Calculated properties

ClPPt2Sb2 (space group #4)
functional: r²SCAN
theoretical density: 9.319 g cm⁻³
average distance from each atom to its closest neighbor: 2.511 Å
lattice parameter a: 6.332 Å
b-axis lattice constant: 6.200 Å
c-axis length: 6.418 Å
angle β between the conventional lattice vectors a and c: 98.05 degrees

AlFeGa (space group #131)
functional: r²SCAN
remark: not the ground state
theoretical density: 5.506 g cm⁻³
average distance from each atom to its closest neighbor: 2.475 Å
lattice parameter a: 4.233 Å
c-axis length: 5.135 Å
average of the 10 shortest interatomic distances from the Fe site: 2.494 Å

titanium(III) nitride (TiN) (space group #139)
functional: r²SCAN
theoretical density: 5.394 g cm⁻³
average distance from each atom to its closest neighbor: 2.119 Å
lattice parameter a: 2.998 Å
c-axis length: 4.237 Å
average of the 6 shortest interatomic distances from the Ti site: 2.120 Å
lab value: TiN (Fm-3m): density 5.43 g/cm³ (theoretical (fully dense) value)

HfTi4W5 (space group P4/mmm)
functional: r²SCAN
theoretical density: 13.08 g cm⁻³
average distance from each atom to its closest neighbor: 2.751 Å
lattice parameter a: 3.219 Å
c-axis length: 15.80 Å
average of the 8 shortest interatomic distances from the Hf site: 2.890 Å

AgCo2NiRu2 (space group #38)
functional: GGA-PBEsol
theoretical density: 10.86 g cm⁻³
average distance from each atom to its closest neighbor: 2.511 Å
lattice parameter a: 3.590 Å
b-axis lattice constant: 3.705 Å
c-axis length: 11.19 Å
average of the 12 shortest interatomic distances from the Ru site: 2.582 Å

B3Ga5N7Sb (space group #156)
functional: r²SCAN+rVV10
theoretical density: 5.715 g cm⁻³
average distance from each atom to its closest neighbor: 1.780 Å
lattice parameter a: 2.948 Å
c-axis length: 23.20 Å
d_avg (Sb site to first-shell neighbours): 2.657 Å

Gd2HfN2S2 (space group #139)
functional: GGA-PBEsol
theoretical density: 8.126 g cm⁻³
average distance from each atom to its closest neighbor: 2.367 Å
lattice parameter a: 4.135 Å
c-axis length: 13.98 Å
average of the 14 shortest interatomic distances from the Gd site: 3.021 Å

Al2CoNi (space group #123)
functional: r²SCAN
theoretical density: 6.191 g cm⁻³
average distance from each atom to its closest neighbor: 2.458 Å
lattice parameter a: 2.828 Å
c-axis length: 5.754 Å
average of the 8 shortest interatomic distances from the Co site: 2.453 Å

EuNiSi3 (space group #107)
functional: GGA-PBEsol
theoretical density: 6.184 g cm⁻³
average distance from each atom to its closest neighbor: 2.411 Å
lattice parameter a: 4.092 Å
c-axis length: 9.457 Å
d_avg (Si site to first-shell neighbours): 2.268 Å

Cd3P2O8 (space group P-1)
functional: r²SCAN
theoretical density: 5.100 g cm⁻³
average distance from each atom to its closest neighbor: 1.699 Å
lattice parameter a: 5.249 Å
b-axis lattice constant: 5.335 Å
c-axis length: 6.876 Å
average of the 4 shortest interatomic distances from the Cd site: 2.244 Å
lab value: Cd3P2O8 (P21/c): density 5.17 g/cm³

Ag4CdSc5 (space group #123)
functional: r²SCAN
theoretical density: 6.280 g cm⁻³
average distance from each atom to its closest neighbor: 2.960 Å
lattice parameter a: 3.416 Å
c-axis length: 17.42 Å
average of the 8 shortest interatomic distances from the Cd site: 3.058 Å

Ga2SbAs (space group Pmn21)
functional: r²SCAN
theoretical density: 5.236 g cm⁻³
average distance from each atom to its closest neighbor: 2.509 Å

GePPd5 (space group #123)
functional: r²SCAN
theoretical density: 10.10 g cm⁻³
average distance from each atom to its closest neighbor: 2.512 Å
lattice parameter a: 3.900 Å
c-axis length: 6.872 Å
average of the 12 shortest interatomic distances from the Ge site: 2.788 Å

LiO6RuY2 (space group #12)
functional: GGA-PBEsol
theoretical density: 5.667 g cm⁻³
average distance from each atom to its closest neighbor: 1.998 Å
lattice parameter a: 9.491 Å
b-axis lattice constant: 5.310 Å
c-axis length: 5.373 Å
angle β between the conventional lattice vectors a and c: 124.3 degrees

SrNiPb2 (space group Cmcm)
functional: r²SCAN
theoretical density: 8.720 g cm⁻³
average distance from each atom to its closest neighbor: 2.823 Å
lattice parameter a: 4.789 Å
b-axis lattice constant: 18.72 Å
c-axis length: 4.765 Å
d_avg (Pb site to first-shell neighbours): 2.756 Å

titanium(IV) selenide (TiSe2) (space group #186)
functional: r²SCAN+D3(BJ)
theoretical density: 5.134 g cm⁻³
average distance from each atom to its closest neighbor: 2.546 Å
lattice parameter a: 3.536 Å
c-axis length: 12.29 Å
smallest separation between any titanium atom and another atom: 2.544 Å
lab value: TiSe2 (hexagonal, P-3m1): density 5.26 g/cm³

Mg3Cu3P4 (space group P-43m)
functional: r²SCAN
theoretical density: 3.639 g cm⁻³
average distance from each atom to its closest neighbor: 2.407 Å
lattice parameter a: 5.612 Å
average of the 6 shortest interatomic distances from the P site: 2.448 Å

GeTe3Tl (space group #11), at 1 GPa
functional: r²SCAN
remark: doubtful: the cells may differ in a second way, such as a distortion that only some of them made, so their differences needn't come from the stated change
theoretical density: 7.257 g cm⁻³
average distance from each atom to its closest neighbor: 2.998 Å
shortest Te–neighbor distance in the first coordination shell: 2.857 Å
longest center-to-vertex distance in the Te coordination polyhedron: 3.641 Å
volume strain ε_V: -5.077 %

Te4Ti3 (space group #148)
functional: GGA-PBEsol
theoretical density: 5.745 g cm⁻³
average distance from each atom to its closest neighbor: 2.696 Å
lattice parameter a: 10.45 Å
c-axis length: 11.99 Å
average of the 9 shortest interatomic distances from the Ti site: 2.897 Å

VMoSiC3 (space group P3m1)
functional: r²SCAN
theoretical density: 5.088 g cm⁻³
average distance from each atom to its closest neighbor: 1.928 Å
lattice parameter a: 3.104 Å
c-axis length: 8.252 Å
average of the 4 shortest interatomic distances from the Mo site: 2.049 Å

HfAl2C2 (space group P3m1)
functional: GGA-PBEsol
theoretical density: 6.498 g cm⁻³
average distance from each atom to its closest neighbor: 2.114 Å
lattice parameter a: 3.195 Å
c-axis length: 14.83 Å
d_avg (Al site to first-shell neighbours): 2.111 Å

copper(I) antimonide (Cu3Sb) (space group #194)
functional: r²SCAN
theoretical density: 8.873 g cm⁻³
average distance from each atom to its closest neighbor: 2.614 Å
lattice parameter a: 5.668 Å
c-axis length: 4.203 Å
average of the 12 shortest interatomic distances from the Sb site: 2.800 Å

BaO3Zn2 (space group #71)
functional: GGA-PBEsol
theoretical density: 6.663 g cm⁻³
average distance from each atom to its closest neighbor: 2.127 Å
lattice parameter a: 3.495 Å
b-axis lattice constant: 4.309 Å
c-axis length: 10.46 Å
average of the 8 shortest interatomic distances from the Ba site: 2.798 Å

Rh2AgGe (space group P4/mmm), P4/mmm order with 67% unlike pairs
functional: r²SCAN
theoretical density: 10.98 g cm⁻³
average distance from each atom to its closest neighbor: 2.668 Å